Calculated properties

1. gas-phase dissociative electron attachment e⁻ + IrCp(CO)(PF3) → IrCp(PF3)⁻ + CO: PBE0-D3(BJ)//ωB97X-D3(BJ) (remark: not checked against measurements) thermochemical reaction threshold ΔE(0 K) 1.48 eV
2. polar dissociation of an isolated InFBr2 molecule to InBr2⁺ and F⁻ by electron impact: r²SCAN-D4//ωB97X-D3(BJ) (remark: not checked against measurements) thermochemical reaction threshold ΔE(0 K) 9.04 eV
3. CH3CNC on Ni-terminated δ-Ni2Si(100), axes b < a < c: optB88-vdW//rev-vdW-DF2 (remark: the same calculation in rev-vdW-DF2 missed its lab check) formation energy relative to CH4(g), NH3(g) and H2(g) 4.42 eV
4. amorphous GaZnO_x (Ga/Zn = 1/2), Zn atom (bonded to 3 O; to 4 O without the defect; 1.85 Å from the defect) at an O vacancy holding one H (charge -1; as H on metal; the missing O was bonded to 1 Ga and 3 Zn; nearest metals Zn at 1.5 Å, Zn at 1.6 Å, Zn at 1.8 Å, Zn at 2.0 Å and Zn at 3.3 Å): LAK on r²SCAN geometries (remark: such values missed their lab check; a learned potential made the glass; metals trap two of the electrons, and in HSE06 such forms are almost never as stable as charge +1; the sign means little, as η is near 1) ⁶⁷Zn quadrupole coupling C_Q (eQV_zz/h) -19.8 MHz
5. the reaction Al(CH3)2Cl2* → Al(CH3)Cl2* + CH3* on Al/Co-terminated CoAl(110): rev-vdW-DF2 (remark: this method missed its lab check; a bond is so stretched that an adsorbate may be little more than its pieces; a pose with a barely broken bond is lower; the barrier may be too low, as DFT didn't follow the whole path; no saddle, as the path falls straight to the products) ΔE_max of the proposed path vs. adsorbed reactant 0.20 eV
6. bare Ru(0001) slab, F atom (in F3W; bonded to W, and to Ru of the surface; one of 2 alike) of the adsorbed product of the step WF4* → WF3* + F* (earlier: WF6 dissociates at its bond to F, then the fragment gives F to the face), adsorbed at an areal density of 0.99/nm²: PBEsol ΔSCF on r²SCAN+rVV10 geometries (remark: not checked against measurements; the product may have lower forms) F 1s core-electron binding energy shift (ΔCEBE) relative to F bound to W in an isolated WF6 molecule once the adsorbate-free substrate's work function is added -3.96 eV
7. interstitial O in amorphous In-Zn oxide (In:Zn = 1:5), at a site where it rests at charge 0 as a peroxide ion, with O bonded to Zn at 1.96 Å, Zn at 2.01 Å, Zn at 2.17 Å, and O bonded to Zn at 2.05 Å, In at 2.20 Å, Fermi level at the conduction band minimum, against ½O2: DD-PBE0 (remark: a learned potential made the glass; not checked against measurements, and a related check on crystals missed; one site in one model) formation energy in charge state 0 1.13 eV, formation energy in charge state -2 -0.66 eV
8. freestanding MoS2 monolayer with adsorbed SiF2, undissociated, 0.72 molecules/nm²: r²SCAN+rVV10 net Bader charge of the adsorbate -0.03 e, vacuum level shift ΔE_vac due to adsorption 0.26 eV
9. oxygen interstitial (O_i) in amorphous In-Zn oxide with In:Zn = 2:1, at a site where it rests at charge 0 as a peroxide ion, with O bonded to In at 2.22 Å, In at 2.25 Å, and O bonded to In at 2.22 Å, In at 2.31 Å, Zn at 2.40 Å: DFT (r2SCAN) (remark: a learned potential made the glass; not checked against measurements, and a related check on crystals missed; the RPA puts such levels lower in energy; one site in one model) (−2/0) transition level below the conduction band 0.35 eV
10. Mo(110), with half a layer of O in threefold hollows (2×1), Hf atom (bonded to 3 N and 5 C, and to 2 O of the surface) of intact adsorbed HfCp(NMe2)3, coverage 0.89 per nm²: r²SCAN ΔSCF on r²SCAN+rVV10 geometries (remark: not checked against measurements; at best metastable, as a reacted form is lower; less sure for a transition metal in a compound) core-level Hf 4f7/2 binding-energy shift (relative to Hf bonded to 3 N and 5 C in gaseous HfCp(NMe2)3, after adding the adsorbate-free surface's work function) 1.02 eV, initial-state part of the Hf 4f7/2 shift (relative to Hf bonded to 3 N and 5 C in gaseous HfCp(NMe2)3, after adding the adsorbate-free surface's work function) 2.66 eV, final-state (screening) part of the Hf 4f7/2 shift (relative to Hf bonded to 3 N and 5 C in gaseous HfCp(NMe2)3, after adding the adsorbate-free surface's work function) -1.64 eV
11. hydroxylated α-Al2O3(0001) with 15.3 × 10¹⁴ bridging OH cm⁻² and 2.9 × 10¹⁴ adsorbed HCl cm⁻², simulation cell with a 1.37 nm² cross-section parallel to the surface: r²SCAN+rVV10 (remark: from a provisional projection) mean H-O ICOHP (added H bonded to 1 Cl and 1 O) -5.95 eV, mean H-O bond order ICOBI (added H bonded to 1 Cl and 1 O) 0.48, mean H-Cl ICOHP (added H bonded to 1 Cl and 1 O) -3.71 eV, mean H-Cl bond order ICOBI (added H bonded to 1 Cl and 1 O) 0.40
12. YVB4 [Pbam], r2SCAN structure, axes c < a < b: r²SCAN + Boltzmann transport with a constant mean free path (remark: this method missed its lab check; the bands' parts of the mean Hall coefficient nearly cancel, so unequal scattering could change even its sign; so anisotropic that a polycrystal's value can lie far from the mean) low-field Hall coefficient R0 for H ∥ a at T = 295 K -27.2 ×10⁻¹⁰ m³/C, 295 K ordinary Hall coeff. (low field, B along b, − for electrons, + for holes) -20.3 ×10⁻¹⁰ m³/C, normal Hall coefficient at 295 K in a weak magnetic field parallel to c (negative for n-type conduction) 20.0 ×10⁻¹⁰ m³/C, directionally averaged low-field Hall coefficient R0 at T = 295 K -9.18 ×10⁻¹⁰ m³/C
13. gas-phase reaction SnF4 + H2O → SnF3(OH) + HF: ωB97M(2)//PBE0-D3(BJ) (remark: not checked against measurements; the saddle lies below the separated products; the reactants first form a complex; the barrier from the reactants' complex may be much higher) enthalpy of activation, ΔH‡, at T = 298 K for a single step, with separated reactants as the zero of enthalpy -1.4 kJ mol⁻¹
14. a single Au adatom at an A step (with a square microfacet) of Ni(111): transition-state theory on r²SCAN+rVV10 with RPBE's prefactor (remark: this method missed its lab check on barriers; the prefactor is assumed, and may be tenfold off) interlayer mass-transport rate per path, exchange mechanism, downward, at 25 °C 500 s⁻¹, interlayer mass-transport rate per path, exchange mechanism, downward, at 100 °C 37000 s⁻¹, interlayer mass-transport rate per path, exchange mechanism, downward, at 250 °C 4.9e+06 s⁻¹, interlayer mass-transport rate per path, exchange mechanism, downward, at 400 °C 7.5e+07 s⁻¹
15. an isolated pair of neutral H and Ru atoms, lowest electronic state found, relative to the separate atoms: scalar-relativistic r²SCAN (remark: not checked against measurements) two-body interaction energy at 0.6 Å separation 58.85 eV, two-body interaction energy at 0.7 Å separation 32.60 eV, two-body interaction energy at 0.8 Å separation 17.99 eV, two-body interaction energy at 0.9 Å separation 9.477 eV, two-body interaction energy at 1 Å separation 4.343 eV, two-body interaction energy at 1.1 Å separation 1.206 eV
16. MgAl2O4 spinel [Fd-3m], O-site As: hybrid DFT (HSE06) closest arsenic–oxygen distance, charge state +3 1.92 Å, As displacement from the ideal lattice site, charge state +3 1.08 Å, closest arsenic–magnesium distance, charge state +2 2.52 Å, As displacement from the ideal lattice site, charge state +2 0.76 Å, closest arsenic–magnesium distance, charge state +1 2.40 Å, As displacement from the ideal lattice site, charge state +1 0.65 Å